DFT results

According to DFT-r2SCAN, the (010) surface of ZrGaGe (Cmcm) has a surface energy of 1.13 J/m².

At the r²SCAN+U+rVV10 level, the (331) facet of TiV2O4 (Fd-3m) shows a surface energy of 1.99 J/m².

According to r²SCAN+rVV10, the (101) facet of SrCaGe (Pnma) has a surface energy of 0.84 J/m².

At the DFT-r2SCAN level, the (010) facet of NiCuAl (Cmcm) (spin polarisation off) shows a surface energy of 1.85 J/m².

According to DFT-r2SCAN, the (01-12) facet of Tl2O3 (thallium(III) oxide) (R-3c) has a surface energy of 0.88 J/m².

According to DFT-r2SCAN, the (201) facet of V6GeSi (Pm-3) has a surface energy of 2.43 J/m².

At the DFT-r2SCAN level, the (10-2) facet of merwinite (tricalcium magnesium disilicate) shows a surface energy of 1.23 J/m².

At the r²SCAN+rVV10 level, the (0001) surface of Mg2Ni3P (R-3m) (no spin) shows a surface energy of 1.64 J/m².

According to r²SCAN+rVV10, the (001) facet of AuSn3Se2 (I4/mmm) has a surface energy of 0.38 J/m².

At the DFT-r2SCAN level, the (10-1) facet of Ba2PaP3 (C2/m) shows a surface energy of 0.50 J/m².

At the DFT-r2SCAN level, the (100) surface of perovskite YTiO3 (Pnma) shows a surface energy of 1.32 J/m².

According to DFT-r2SCAN, the (100) facet of LaAs5 (P21/m) has a surface energy of 0.24 J/m².

According to DFT-r2SCAN, the (110) facet of MgZnSn2As4 (I-4) has a surface energy of 0.66 J/m².

At the DFT-r2SCAN level, the (10-10) surface of LaRh3Ga2 (P6/mmm) (remark: perhaps lowered by a distortion) shows a surface energy of 1.64 J/m².

According to DFT-r2SCAN, the (0001) facet of Lu3Fe7Co2 (R-3m) has a surface energy of 2.00 J/m².

At the r²SCAN+rVV10 level, the (110) facet of ZnBe3Te4 (P-43m) shows a surface energy of 0.53 J/m².